Simulation summary

crystal, symmetry, case, theory, remark, result
amorphous phase of In-Ga-Zn-O with 3:2:1 cation stoichiometry, -, "In atom (bonded to 5 O; to 6 O without the defect; 2.37 Å from the defect) at an O vacancy (charge 0; the missing O was bonded to 2 In and 2 Ga; nearest metals Ga at 1.7 Å, Ga at 1.8 Å, In at 2.0 Å, In at 2.4 Å and In at 3.5 Å)", LAK on r2SCAN geometries, "such values missed their lab check, which had only other elements; a learned potential made the glass; includes a lasting rearrangement of the glass", C_Q (e²qQ/h) of ¹¹⁵In -174 MHz
rock-salt MgO with 8 Be for Mg in 16 formula units, -, "one quasi-random cell, stress-free, space group P1, pseudocubic axes a ≤ b ≤ c", GGA-PBEsol, not checked against measurements; the rock-salt cell is probably only metastable; the rock-salt cell is far from its ideal form; includes local shifts around the defects, avg. Mg polar shift ∥ a 0.081 Å; average polar displacement of Mg along b 0.082 Å; average polar displacement of Mg along c 0.045 Å; ionic polarization calculated from formal charges 40.6 μC cm⁻²
monoclinic indium gallium zinc oxide, #10, "Ga_Zn–Zn_Ga center, cation-ordered structure, total magnetic moment 1 μB for q = +1 and 0 μB for q = 0, metastable configuration at q = 0", HSE06 + one-dimensional multiphonon theory, "from an extrapolated curve; such values missed their lab check badly, and real capture can be far faster", "direct NMP hole capture cross section, 300 K, charge state 0 5.4e-16 cm²; direct NMP hole capture cross section, 150 K, charge state 0 4.4e-16 cm²; direct NMP hole capture cross section, 450 K, charge state 0 6.2e-16 cm²; direct multiphonon hole capture coefficient at 300 K for the defect in charge state 0 4.4e-09 cm³/s; apparent activation energy Eσ for hole capture at charge 0, from the cross-section near 300 K 0.01 eV"
gallium(III) nitride, -, "As_N–Cd_Ga center, charge 0, spin 1/2, about Cs symmetry, nucleus: Ga with 3 N at 1.92 to 1.94 Å and 1 As at 2.27 Å, 2.27 Å from the atom with the most spin, mean of 2 alike", r2SCAN on HSE06 geometries, the isotropic part lacks core polarization; in a test radical the isotropic part was over 25% off the all-electron value, "Fermi contact term for ⁶⁹Ga -45.5 MHz; b(⁶⁹Ga) (axial hf term, A∥ = a + 2b) 1.83 MHz"
"NH₂/NH-terminated β-Si₃N₄(0001) (6.0 NH₂ nm⁻², 6.0 NH nm⁻²)", -, "band of the wag of CH2 bonded to C and Si (mixed with the bend of NH bonded to two Si; one mode per cell) at the reacting site after the step N-H* + Si(nPr)(OMe)3 → N-Si(nPr)(OMe)2* + MeOH, supercell cross-section 1.5 nm²", r2SCAN+rVV10, such values missed their lab check in r2SCAN+rVV10; the product may have lower forms, ν̃_harm 1214 cm⁻¹
Cd single atom + 2 V_Se2 (adjacent columns) in free-standing 1H-MoSe₂ monolayer, -, -, rev-vdW-DF2 on r2SCAN+rVV10 geometries, the same calculation in r2SCAN+rVV10 missed its lab check, "binding energy at the most stable site, relative to the free atom (positive = bound) 0.81 eV; ETS − E_free atom for penetration through the sheet -0.17 eV; energy at the most stable site relative to an adatom on the pristine sheet -0.64 eV; energy at the through-sheet saddle point with respect to an adatom on the defect-free sheet 0.00 eV"
amorphous SiO2 with 1.4 free OH per nm², -, "one impact of a neutral 50 eV Ar atom, incident at 55° from the normal, on a line that passes 1.36 Å from O 3.6 Å below the top and 1.60 Å from O 4.2 Å below the top, slab at 0 K, at the moment of the greatest force on the projectile", r²SCAN, "not checked against measurements; one trajectory, not a mean; a learned potential made the glass", "E_pot − E_pot(slab at rest, projectile at ∞) 20.68 eV"
monoclinic ordered Ga₀.₁₂₅Al₀.₈₇₅N, #8, "Pt_Ga, ordered alloy, chemical potentials referenced to the elemental phases", HSE, a hybrid suits this metal reservoir poorly; not checked against measurements, formation energy E_f of the defect with charge -2 for a Fermi level at the top of the valence band 12.15 eV; formation energy E_f of the defect with charge -3 for a Fermi level at the top of the valence band 16.38 eV
an extra Sc atom in amorphous La2O3, -, "charge +3, Fermi level at mid-gap, mean over cells' lowest sites", DD-PBE0 on r2SCAN geometries, not checked against measurements; a learned potential made the glass; the glass settled further in some cells; this method may prefer other sites, solution energy (atomic Sc reference) -10.67 eV
reaction NiCp2(g) + 10 NH3(g) → Ni(s) + 10 HCN(g) + 15 H2(g), -, -, rev-vdW-DF2, "this method missed its lab check, putting depositions too far uphill", "electronic energy change of the reaction, ΔE 19.19 eV; Gibbs free energy of reaction at 200 °C and 1 bar partial pressure of each gas 6.79 eV; Gibbs free energy of reaction at 300 °C and 1 bar partial pressure of each gas 4.93 eV; Gibbs free energy of reaction at 400 °C and 1 bar partial pressure of each gas 3.03 eV"
"I atom transfer from adsorbed SiBrI to the Si-terminated C54-TiSi₂(111) surface, leaving SiBr*", -, -, harmonic transition-state theory on optB88-vdW//rev-vdW-DF2, "the same calculation in rev-vdW-DF2 missed its lab check on barriers; no saddle, as the path falls straight to the products", "log10 of the rate constant of the forward reaction in s⁻¹ at 200 °C 10.1; log10 of the rate constant of the forward reaction in s⁻¹ at 300 °C 10.5; log10 of the rate constant of the forward reaction in s⁻¹ at 400 °C 10.8; 300 °C reverse rate constant per site at unit coverages, log10(k/s⁻¹) 10.1"
splitting of CHCCHCO* into CHCCH* + CO* on the mixed aluminum/ruthenium-terminated RuAl(110) surface, -, -, harmonic transition-state theory on r2SCAN+rVV10//rev-vdW-DF2, the same calculation in rev-vdW-DF2 missed its lab check on barriers; the slab's lower magnetic state isn't used, "log10 of the rate constant of the forward reaction in s⁻¹ at 200 °C 5.9; log10 of the rate constant of the forward reaction in s⁻¹ at 300 °C 7.3; log10 of the rate constant of the forward reaction in s⁻¹ at 400 °C 8.2; 300 °C reverse rate constant per site at unit coverages, log10(k/s⁻¹) 3.5; log10 of the fraction of gas-phase collisions with the surface that lead to reaction at 300 °C 0.0"
added Al atom in a-GeSe₂, -, "q = +1 e, Fermi level in mid-gap, arithmetic mean over the global-minimum sites of the cells", HSE06 on r2SCAN geometries, not checked against measurements; a learned potential made the glass; the guest binds to a flaw of the glass in some cells, solution energy (atomic Al reference) -5.11 eV
bare GaP(110), -, "etch step CH3Cl(g) → CH3 (on 1 P) + Cl (on 1 Ga) (CH3Cl breaking its C-Cl bond), 1.25 nm² cell", HSE06-D3(BJ)//r2SCAN+rVV10, not checked against measurements, adsorption energy of the unreacted molecule (negative = exothermic) -0.63 eV; ΔE from the separated reactants to the product -1.90 eV
gallium(III) arsenide, -, "As_Ga–B_Ga center, charge +2, Cs symmetry, local vibrational mode: the highest of 3", r²SCAN, -, "ν_harm 517 cm⁻¹; ω_harm (64-site cell, 1 k-point) 529 cm⁻¹; harmonic local-mode frequency with boron-10 substituted for the defect's boron-11 atom 541 cm⁻¹"
second transition state in the aqueous oxidation of the Si-Si bond of SiHF2-SiH3 (a cluster model of silicon) by H2O2 with NH3, -, "3 further explicit waters, etchant at 1 mol/L, its parts already together, multistep oxidation; at this point: Si-O forms, Si-Si breaks, O-O breaks and H transfer", B3LYP-D4/C-PCM, -, internuclear distance of the scissile Si–Si bond to the leaving group 2.467 Å; magnitude of the imaginary frequency ν‡ 404 cm⁻¹
polar orthorhombic Hf₀.₅Zr₀.₅O₂ (space group Pca2_1) with 6.25% of the cations replaced by Sr and 12.5% by Nb, -, "fully relaxed, one Hf₁₃Zr₁₃Nb₄Sr₂O₆₄ SQS, lowest unconstrained polarization switching pathway found for 32 f.u.", HSE06 on r2SCAN+rVV10 geometries, not checked against measurements; its saddle is one of uniform reversal, activation barrier for ferroelectric switching 24.2 meV per formula unit
tetragonal ordered In₀.₅Al₀.₅P, #115, F_P, r²SCAN, -, Bader charge on F for defect charge state q = +2 -0.92 e; Bader charge on F for defect charge state q = 0 -1.00 e; Bader charge on F for defect charge state q = -1 -1.00 e; Bader charge on F for defect charge state q = -2 -0.94 e
Si₂H₆ adsorbed on fluorinated bixbyite In₂O₃(111) with 3.4 bridging F per nm², -, "undissociated, 0.56 molecules/nm²", ωB97M-V//r2SCAN+rVV10, "not checked against measurements; at best metastable, as a reacted form is lower in r2SCAN+rVV10; a bond of the surface opens", Ead (negative values indicate attraction to the surface) -0.65 eV
hexagonal tungsten monocarbide, #187, "diffusion of interstitial Br, in its equilibrium configuration Br kicks out a host C atom and occupies its site", r2SCAN+rVV10 on rescaled r2SCAN geometries, "not checked against measurements; the small cell strains the interstitial, raising its energy; the small cell strains the saddle, raising its energy; a lower path may have been missed", migration energy for three-dimensional diffusion excluding zero-point energy 6.51 eV; ZPE-corrected 3D migration barrier (ZPE from r2SCAN) 6.51 eV
organosilicate glass (SiCOH) with one methyl group to three Si (modelled as Si30C10O55H30), -, "reaction Si-CH3 + HBr → Si-Br + CH4 of one molecule with one Si-CH3 bond, at one 1.83 Å bond picked for a low transition state, with the attacked Si bonded to 3 O and 1 C, and the leaving C to 3 H and 1 Si at angles of 110°, 110° and 112° to the bond", PBE0-D3(BJ) on r2SCAN+rVV10 geometries, the glass is a bond-switching model, computed Eg(Γ) before the molecule arrives 7.95 eV; computed Γ-point band gap of the supercell in the pre-reaction complex 7.64 eV; computed transition-state band gap at Γ 5.79 eV; computed Γ–Γ gap of the periodic cell in the product configuration 7.79 eV
the aqueous cleavage of the Ge-H bond of GeH(SiH3)2-H (a cluster model of SiGe) by acid hydrolysis with H3O⁺, -, "3 further explicit waters, etchant at 1 mol/L, direct path with no adduct", LC-ωPBE-D3(BJ)/SMD//B3LYP-D4, this method missed its lab check; ωB97M-V's barriers for Ge and SiGe are far above those from measured etch rates, "overall free-energy barrier ΔG‡ (25 °C, largest climb from the reactants or any earlier minimum) 154.3 kJ/mol; log10 of the pseudo-first-order Eyring rate constant per bond in s⁻¹ at 25 °C and 1 mol/L etchant -14.2"
the gas-phase dissociative ionization e⁻ + Hf(MeCp)(NMe2)2 → Hf(MeCp)(NMe2) + NMe2⁺ (rearranged) + 2 e⁻, -, -, ωB97M-V//ωB97X-D3(BJ), not checked against measurements; a ground state's spin is unsure; spin-contaminated, 0 K thermochemical threshold energy 9.64 eV
"the aqueous cleavage of the Si-O bond of Si-OH at a corner of the cage Si4O6, whose other corners bear H (a cluster model of SiO2) by HF", -, "3 further explicit waters, etchant at 1 mol/L, associative path", PBE0-D3(BJ)/SMD//B3LYP-D4, this method missed its lab check; the change with temperature is unreliable, log10 of the pseudo-first-order Eyring rate constant per bond in s⁻¹ at 80 °C and 1 mol/L etchant 4.6